With DFT (r2SCAN), we obtain for an O atom (neighbours Ga at 1.89 Å (which has 4 O), Ga at 1.90 Å (4 O), In at 2.28 Å (6 O)) in InGaZnO4 (amorphous) (defect-free, quenched sample 5) (remark: not checked against measurements; a learned potential made the glass) an initial-state O 1s binding-energy shift (relative to its element's mean in the defect-free film) of 0.25 eV.